Ta3W3Ti2 in Immm, No. 71, external pressure of 12 GPa by DFT-r2SCAN => calculated Eg 0.00 eV
Sn2CdHgSe4 in P2/m, No. 10 by DFT-HSE06 => calculated Eg 0.00 eV
antiperovskite Sr3SnO in Pm-3m, -2% biaxial strain in the (001) plane by DFT (LDA) => calculated Eg 0.00 eV
lithium trisilicate in Pbcm, No. 57, +1.6% uniaxial deformation along [100] by SCAN+rVV10 => calculated Eg 5.81 eV